Calculated properties

HoRu4B4 (I4_1/acd) / r2SCAN / interband ε2 (3 eV) 18 / interband ε2 (5 eV) 8.7